With r2SCAN + T-matrix and Boltzmann transport, we obtain for a B_Ga center in IGZO (R3m, rhombohedral) (ordered model, neutral, 1e20 defects/cm³) (remark: this method missed its lab check; the real, disordered material conducts heat much less well) an average phonon-defect scattering rate at 1.5 THz due to the mass difference only of 0.34 ns⁻¹ and an average phonon-defect scattering rate at 4 THz due to the mass difference only of 3.6 ns⁻¹.